{"formula": "Ag2InTe3 (021)", "sg": "Cc", "xc": "r2SCAN+rVV10", "remark": "perhaps lowered by a distortion", "specific surface energy [J m⁻²]": 0.4}
{"formula": "ZrPdAl2", "sg": "Cmcm", "case": "(130) surface", "xc": "r²SCAN", "specific surface energy [J m⁻²]": 1.7}
{"formula": "TaTe3 (010)", "sg": "Cmcm", "xc": "r2SCAN+rVV10", "specific surface energy [J m⁻²]": 0.2}
{"formula": "K4SrU3O12 (100)", "sg": "Im-3m", "xc": "r²SCAN", "specific surface energy [J m⁻²]": 0.7}
{"formula": "PrPt2Zn4", "sg": "P42/mnm", "case": "(111) surface", "xc": "r²SCAN", "specific surface energy [J m⁻²]": 1.3}
{"formula": "Ag2GaAlO4 (10-10)", "sg": "P-3m1", "xc": "r²SCAN", "specific surface energy [J m⁻²]": 0.9}
{"formula": "Mn2RhTi2S8 (20-1)", "sg": "C2/m", "xc": "r²SCAN", "remark": "may be polar", "specific surface energy [J m⁻²]": 0.6}
{"formula": "ZrZnGa2", "sg": "P4/mmm", "case": "(212) surface", "xc": "r²SCAN", "specific surface energy [J m⁻²]": 1.5}
{"formula": "TiZn2Ge (111)", "sg": "P4/mmm", "xc": "r²SCAN", "specific surface energy [J m⁻²]": 1.1}
{"formula": "Nb3WS8 (0001)", "sg": "R3m", "case": "alternate slab termination", "xc": "r2SCAN+rVV10", "specific surface energy [J m⁻²]": 0.2}
{"formula": "HgZn3Te4 (010)", "sg": "Pmn21", "xc": "r²SCAN", "specific surface energy [J m⁻²]": 0.2}
{"formula": "SrPdSi (221)", "sg": "P213", "xc": "r²SCAN", "specific surface energy [J m⁻²]": 1.1}
{"formula": "Ba6PtTi5O18 (01-12)", "sg": "P3m1", "xc": "r²SCAN", "remark": "may be polar", "specific surface energy [J m⁻²]": 1.3}
{"formula": "Y5Sn4 (001)", "sg": "Cmce", "xc": "r²SCAN", "specific surface energy [J m⁻²]": 1.0}
{"formula": "Bi16Mg7InO48", "sg": "Fmmm", "case": "(010) surface", "xc": "r²SCAN", "specific surface energy [J m⁻²]": 1.0}
{"formula": "Cs16SF15 (211)", "sg": "Fm-3m", "xc": "r²SCAN", "remark": "perhaps lowered by a distortion", "specific surface energy [J m⁻²]": 0.2}
{"formula": "AgIn5S8", "sg": "Pmma", "case": "(011) surface", "xc": "r²SCAN", "remark": "perhaps lowered by a distortion", "specific surface energy [J m⁻²]": 0.5}
{"formula": "NaTeF5 (101)", "sg": "Pnma", "xc": "r2SCAN+rVV10", "specific surface energy [J m⁻²]": 0.3}
{"formula": "Ag2InBS4 (102)", "sg": "I-4", "xc": "r²SCAN", "specific surface energy [J m⁻²]": 0.4}
{"formula": "Y2Zn3", "sg": "Cmcm", "case": "(131) surface", "xc": "r²SCAN", "specific surface energy [J m⁻²]": 1.1}
{"formula": "NaNbO3 (001)", "sg": "Pna21", "xc": "r²SCAN", "specific surface energy [J m⁻²]": 0.8}
{"formula": "CaMgS2 (10-12)", "sg": "P3m1", "xc": "r²SCAN", "specific surface energy [J m⁻²]": 0.6}
{"formula": "Zr3TiO8 (105)", "sg": "I-42m", "xc": "r²SCAN", "specific surface energy [J m⁻²]": 1.4}
{"formula": "SrIr2Al9", "sg": "I41/amd", "case": "(312) surface", "xc": "r²SCAN", "specific surface energy [J m⁻²]": 1.1}